First-principles data

## α-cristobalite SiO2(101) with 4.9 NH2 per nm², etch step (*O)3Si(NH2) + HF(g) + NH3(g) → (*O)2SiF(NH2) + *OH + NH3(g) (HF breaking the Si-O back bond, with NH3 as the proton's relay), periodic slab with a lateral area of 1.63 nm²
HSE06-D3(BJ)//r2SCAN+rVV10 results
remark: the surface is metastable, as it has a lower form
theoretical thin-slab bandgap (before the etch step, surface states included): 6.05 eV
highest occupied level of the slab relative to the vacuum level before reaction: -6.70 eV
E_LUMO (slab, before reaction, vs. vacuum): -0.64 eV
theoretical E_LUMO − E_HOMO of the reacted thin slab (surface states counted, any gas product removed): 5.94 eV
highest occupied energy level of the slab relative to vacuum after the reaction step and removal of any gaseous product: -6.70 eV
lowest unoccupied energy level of the slab relative to vacuum after the reaction step and removal of any gaseous product: -0.75 eV

## (0001) face of beta-Si₃N₄ carrying 6.0 OH and 6.0 NH groups per square nanometer, etch step (*N)2(*NH)SiF + HF(g) + HF(g) → (*N)2SiF2···*NH2 + HF(g) (HF adding across the Si-N back bond (to *NH), with a second HF as the proton's relay), periodic slab with a lateral area of 1.50 nm²
HSE06-D3(BJ)//r2SCAN+rVV10 results
remark: one edge is a state of the slab's back; the surface is metastable, as it has a lower form
theoretical thin-slab bandgap (before the etch step, surface states included): 4.99 eV
highest occupied level of the slab relative to the vacuum level before reaction: -7.22 eV
E_LUMO (slab, before reaction, vs. vacuum): -2.22 eV
theoretical E_LUMO − E_HOMO of the reacted thin slab (surface states counted, any gas product removed): 5.01 eV
highest occupied energy level of the slab relative to vacuum after the reaction step and removal of any gaseous product: -6.82 eV
lowest unoccupied energy level of the slab relative to vacuum after the reaction step and removal of any gaseous product: -1.80 eV

## Si(111), with one H on each top Si atom, etch step (*Si)SiH2(OH) + H(g) → *Si• + SiH3(OH)(g) (H• breaking the last Si-Si back bond), 1.15 nm² cell
HSE06-D3(BJ)//r2SCAN+rVV10 results
remark: its k-points omit Γ, so the gap may be too wide
theoretical thin-slab bandgap (before the etch step, surface states included): 1.85 eV
highest occupied level of the slab relative to the vacuum level before reaction: -5.49 eV
E_LUMO (slab, before reaction, vs. vacuum): -3.64 eV
theoretical E_LUMO − E_HOMO of the reacted thin slab (surface states counted, any gas product removed): 1.50 eV
highest occupied energy level of the slab relative to vacuum after the reaction step and removal of any gaseous product: -5.30 eV
lowest unoccupied energy level of the slab relative to vacuum after the reaction step and removal of any gaseous product: -3.80 eV

## (2×1) Ge(100) with one hydrogen atom chemisorbed on each atom of the surface dimers, etch step (*Ge)GeF3 + H2O(g) → *GeH + GeF3(OH)(g) (H2O breaking the last Ge-Ge back bond; once the site has reacted with 2 HF), periodic slab with a lateral area of 1.28 nm²
HSE06-D3(BJ)//r2SCAN+rVV10 results
remark: its k-points omit Γ, so the gap may be too wide; may include the relief of strain in an etched pit
theoretical E_LUMO − E_HOMO of the reacted thin slab (surface states counted, any gas product removed): 1.88 eV
highest occupied energy level of the slab relative to vacuum after the reaction step and removal of any gaseous product: -5.14 eV
lowest unoccupied energy level of the slab relative to vacuum after the reaction step and removal of any gaseous product: -3.26 eV

## Si0.5Ge0.5(100)-(2×1), with one H on each dimer atom, etch step (*Ge)2Si(OH)2 + H2O(g) + H2O(g) → (*Ge)Si(OH)3 + *GeH + H2O(g) (H2O breaking the Si-Ge back bond, with a second H2O as the proton's relay; once the site has reacted with 1 H2O), at the Si that starts bonded to O at 1.64, O at 1.65, Ge at 2.38 and Ge at 2.39 Å, whose 2.38 Å bond breaks, 1.22 nm² cell
HSE06-D3(BJ)//r2SCAN+rVV10 results
remark: its k-points omit Γ, so the gap may be too wide; one random arrangement of the alloy
theoretical thin-slab bandgap (before the etch step, surface states included): 2.05 eV
highest occupied level of the slab relative to the vacuum level before reaction: -5.14 eV
E_LUMO (slab, before reaction, vs. vacuum): -3.09 eV
theoretical E_LUMO − E_HOMO of the reacted thin slab (surface states counted, any gas product removed): 2.14 eV
highest occupied energy level of the slab relative to vacuum after the reaction step and removal of any gaseous product: -5.38 eV
lowest unoccupied energy level of the slab relative to vacuum after the reaction step and removal of any gaseous product: -3.24 eV